Calculated properties

When RaGa2O4 (P6322) is calculated with DFT-r2SCAN, the formation energy is -2.40 eV/atom.

We ran DFT-r2SCAN on Y2InGa2 (P4/mbm) and found that its formation energy is -0.75 eV/atom.

When ZnAl3 (Cmmm) is calculated with DFT-r2SCAN, the formation energy is 0.03 eV/atom.

When tetragonal ZnSc₂Y₆ (P4₂/mnm, No. 136) is calculated with DFT-r2SCAN, the formation energy is 0.00 eV/atom.

When monoclinic Al₃Ga₄ (C2/m, No. 12) is calculated with DFT-r2SCAN, the formation energy is 0.12 eV/atom.

When Rh5GaSn2 (Pbam) is calculated with DFT-r2SCAN, the formation energy is -0.46 eV/atom.

When orthorhombic CHAgO₂ (Pccn, No. 56) is calculated with r²SCAN+rVV10, the formation energy is -0.71 eV/atom.

We ran r²SCAN+U on monoclinic CoSrSeO₆ (C2, No. 5) and found that its formation energy is -1.51 eV/atom.

We ran DFT-r2SCAN on TiTa2S4 (C2/m) and found that its formation energy is -1.32 eV/atom.

When orthorhombic C₃H₅CdNO₂S (P2₁2₁2₁, No. 19) is calculated with r²SCAN+rVV10, the formation energy is -0.53 eV/atom.

When Bi(SO4)F (Pnma) is calculated with DFT-r2SCAN, the formation energy is -1.68 eV/atom.

We ran DFT-r2SCAN on orthorhombic RhCoFe₆ (Cmmm, No. 65) and found that its formation energy is -0.13 eV/atom.

When Sr2AlSnSe5 (Cmc21) is calculated with r²SCAN+rVV10, the formation energy is -1.45 eV/atom.

When tetragonal Rh₃MgLa₂As₄ (P-4m2, No. 115) is calculated with DFT-r2SCAN, the formation energy is -1.05 eV/atom.

When monoclinic UCdTl₂S₄ (P2/m, No. 10) is calculated with r²SCAN+rVV10, the formation energy is -1.04 eV/atom.

We ran DFT-r2SCAN on tetragonal ZnNiFe₂ (P4mm, No. 99) and found that its formation energy is -0.06 eV/atom.

We ran DFT-r2SCAN on orthorhombic SnCo₂La₆ (Immm, No. 71) and found that its formation energy is -0.24 eV/atom.

We ran r²SCAN+rVV10 on orthorhombic PdCs₂I₂Br₂ (Pmm2, No. 25) and found that its formation energy is -1.24 eV/atom.

When tetragonal TiGeSb (P4/nmm, No. 129) is calculated with DFT-r2SCAN, the formation energy is -0.45 eV/atom.

When monoclinic Al₄InAgTe₈ (C2, No. 5) is calculated with r²SCAN+rVV10, the formation energy is -0.48 eV/atom.

We ran DFT-r2SCAN on CaLaAgS3 (Pnma) and found that its formation energy is -1.83 eV/atom.

When C16H10ClNO2 (P-1) is calculated with r²SCAN+rVV10, the formation energy is -0.10 eV/atom.

When CaPd4Al8 (I4/mmm) is calculated with DFT-r2SCAN, the formation energy is -0.70 eV/atom.

We ran DFT-r2SCAN on Cu5Au2Zn5 (C2/m) and found that its formation energy is -0.13 eV/atom.